Q: What does HSE06 hybrid DFT give for Sc2CuAgSn2S6 [Cm] (remark: doubtful: the cell and its end members may not have kept one structure)?
A: The energy of mixing from ScCuSnS3 and ScAgSnS3 in the Cmc21 structure is 16.79 meV/atom.